crystal & symmetry & theory & largest paramagnetic-state d-shell local moment at long times [μ_B] & maximum short-time (τ = 0) d-shell moment [μ_B] & quasi-particle mass in units of the bare band mass \\
\hline
V$_{2}$Sn$_{3}$S$_{2}$Se$_{8}$ & P3m1 & PBEsol+DMFT & 1.276 & 2.060 & 2.152 \\
Mo$_{2}$Cr$_{3}$Fe & R$\bar{3}$m & PBEsol+DMFT & 0.525 & 1.947 & 1.325 \\